{"compound": "partially Cl-substituted H–Si(111), one H per top Si atom before 5.2 H→Cl exchanges per nm²", "system": "one impact of a neutral 50 eV Ar atom, incidence: normal, impact parameters: 1.16 Å (Cl, 2.0 Å above origin) and 1.16 Å (Si, 0.1 Å below origin), slab temperature: 0 K, depth origin: topmost host atom, positive downward", "method": "r2SCAN molecular dynamics", "remark": "the slab is thin for this impact; one trajectory, not a mean", "depth z of the projectile 23.3 fs into the simulation [Å]": -2.30, "depth z of the projectile 28.7 fs into the simulation [Å]": -1.75, "depth z of the projectile 77.5 fs into the simulation [Å]": -0.02, "depth z of the projectile 195.4 fs into the simulation [Å]": -1.33, "depth z of the projectile 332.3 fs into the simulation [Å]": -4.72, "depth z of the projectile 443.6 fs into the simulation [Å]": -7.97}
{"compound": "hydroxylated monoclinic HfO2(-111) with 2.3 terminal OH and 2.3 bridging OH per nm², after 4.6 exchanges per nm² of OH for Cl", "system": "one impact of a neutral 25 eV Ar atom, normal incidence at 0 K, aimed 0.1 Å off the highest Hf, the path missing an Cl 1.2 Å above the top by 1.97 Å and an Hf 0.3 Å below the top by 0.10 Å, z measured downward from the host's highest atom, negative above it", "method": "r2SCAN molecular dynamics", "remark": "one trajectory, not a mean", "depth z of the projectile 1.2 fs into the simulation [Å]": -4.33, "depth z of the projectile 7.1 fs into the simulation [Å]": -3.68, "depth z of the projectile 13 fs into the simulation [Å]": -3.04, "depth z of the projectile 19 fs into the simulation [Å]": -2.40, "depth z of the projectile 25.2 fs into the simulation [Å]": -1.78, "depth z of the projectile 33.4 fs into the simulation [Å]": -1.24}
{"compound": "β-Si3N4(0001) with 6.0 NH2 and 6.0 NH per nm², after adding 2.7 HCl per nm²", "system": "one impact of a neutral 50 eV Ar atom, incident along the normal, on a line that passes 1.67 Å from Cl 1.9 Å above the top and 1.51 Å from H 0.5 Å above the top, slab at 0 K, depths below the host's highest atom, negative above it", "method": "r2SCAN molecular dynamics", "remark": "one trajectory, not a mean", "depth z of the projectile 26.7 fs into the simulation [Å]": -1.33, "depth z of the projectile 31.2 fs into the simulation [Å]": -0.71, "depth z of the projectile 42.1 fs into the simulation [Å]": 0.68, "depth z of the projectile 62.7 fs into the simulation [Å]": 2.22, "depth z of the projectile 146.9 fs into the simulation [Å]": 2.65, "depth z of the projectile 268.5 fs into the simulation [Å]": 2.43}
{"compound": "bare Mo(110)", "system": "one impact of a neutral 25 eV Xe atom, incident along the normal, aimed at a point 0.1 Å from the highest Mo atom, on a line that passes 0.10 Å from Mo at the top and 1.47 Å from Mo 2.1 Å below the top, slab at 0 K, depths below the host's highest atom, negative above it", "method": "r2SCAN molecular dynamics", "remark": "one trajectory, not a mean", "depth z of the projectile 1.3 fs into the simulation [Å]": -4.57, "depth z of the projectile 11.6 fs into the simulation [Å]": -3.95, "depth z of the projectile 22.3 fs into the simulation [Å]": -3.30, "depth z of the projectile 33 fs into the simulation [Å]": -2.65, "depth z of the projectile 44.2 fs into the simulation [Å]": -2.01, "depth z of the projectile 52.2 fs into the simulation [Å]": -1.66}